Computed values

At the SevenNet-l3i5 (machine-learned potential) level, NiCoGe4 (Cmmm) (remark: doubtful: it relaxed to a cell whose proportions differ from the given one's by over 8%) shows an atomic volume of 17.0 Å³ per atom.

According to OFR2, InIr2Sr2Si (P4mm, #99) has a DOS near EF (about ±0.4 eV) of 0.460 states/eV per atom.

At the DFT (PBEsol) level, AuMgO2 (C2/m, #12) shows an atomic volume of 12.0 Å³ per atom.

At the MACE-MPA-0 (machine-learned potential) level, NbCoP (P-62m) (remark: without LO-TO splitting) shows a highest Γ-point phonon frequency of 386 cm^-1.

According to DFT-LDA, Sc2CdO4 (R3m) has an atomic volume of 12.8 Å³ per atom.

At the r2SCAN meta-GGA level, SnHgNa2Cl6 (R3, #146) shows a calculated band gap Eg of 1.92 eV.

According to DFT (PBEsol), RuBa2H6 (Fm-3m, #225) has an average electron effective mass of 1.14 m0.

At the HISS level, In2Al2N2PAs (Pmm2, #25) (+2% (100) biaxial strain) (remark: without LO-TO splitting) shows a highest Γ-point phonon frequency of 540 cm^-1.

At the SCAN level, B2NAs (P-4m2, #115) (at 5 GPa) (remark: doubtful: the gap is so narrow that the bands may be crossed or inverted) shows a calculated minimum direct band gap of 0.100 eV.

According to r2SCAN-L, Al5GaP6 (P-4m2, #115) (at 1 GPa) has an atomic volume of 20.1 Å³ per atom.

According to SCAN+rVV10, GaAs (gallium(III) arsenide) (P4_2/mnm, #136) (+2.4% (001) biaxial strain) (remark: doubtful: the cell isn't fully relaxed) has a strain energy of 11.76 meV per atom and a ⟨σ∥⟩ (tension positive) of 3.021 GPa.

At the EAM (force field) level, WMo5 (P4/mmm, #123) shows an atomic volume of 15.7 Å³ per atom.